First-principles data

Crystal & Space group & System & Functional & Work function [eV] \\
\hline
CdPt2Ca2(001) surface & Immm & - & r2SCAN meta-GGA & 2.35 \\
CsCl-type PdLu(110) surface & Pm-3m & - & DFT (PBE) & 3.45 \\
AuPtNb(001) surface & P4/nmm & - & r2SCAN meta-GGA & 4.95 \\
Au2CaSi2(101) surface & I4/mmm & - & r2SCAN meta-GGA & 3.33 \\
Pd5Li8H6(001) surface & I4/mmm & - & r2SCAN meta-GGA & 2.06 \\
BaLiGe2(001) surface & Pnma & - & DFT (PBE) & 2.75 \\
DyRhSi & Pnma & (101) surface & r2SCAN meta-GGA & 2.91 \\
ThCr2Si2-type BaRh2As2 & I4/mmm & (001) surface & DFT (PBE) & 1.48 \\